First-principles data

crystal & case & method & remark & ΔE_removal at the most favorable site found, with any ligands drawn from the surface [eV] \\
\hline
initially bare Ge(100), with buckled dimers (p(2×2)), after adsorbing 12.5 S per nm² & removal of one surface atom as Ge(g), 1.28 nm² cell & r2SCAN+rVV10 & not checked against measurements; a rebuilt layer, which a real surface needn't reach; an upper bound & 4.99 \\
initially bare Si0.5Ge0.5(100), with buckled dimers (p(2×2)), after adsorbing 3.3 H per nm² & removal of one surface atom as GeH4(g), 1.23 nm² cell & r2SCAN+rVV10 & not checked against measurements; an upper bound; one random arrangement of the alloy & 5.20 \\